Computed values

At the optPBE-vdW level, La$_4$OsRhFe$_2$Si$_8$ [Cm, monoclinic] (+0.5% biaxial strain in the (001) plane) shows a V/N of 19.1 A^3/atom.

At the HSE level, Zr$_2$WC$_2$ [P4/mbm, tetragonal] shows a V/N of 12.8 A^3/atom.

At the LDA level, MgGa2Te4 [I422] (at 6 GPa) shows a V/N of 25.0 A^3/atom.

According to PET-OMat-S (machine-learned potential), TiV$_2$NiSi$_2$ [R-3m, rhombohedral] has a V/N of 15.6 A^3/atom.

At the HSE level, Ni$_3$In [P6$_3$/mmc, hexagonal] (at 16 GPa) (remark: doubtful) shows a V/N of 11.9 A^3/atom.

At the r²SCAN+D3(BJ) level, CBrN [Pmmn, orthorhombic] shows a V/N of 21.8 A^3/atom.

According to GGA-PBEsol, Li5Ge [R32] has a V/N of 15.7 A^3/atom.

According to GGA-PBEsol, ZrNb$_3$Ru [R3m, rhombohedral] has a V/N of 17.1 A^3/atom.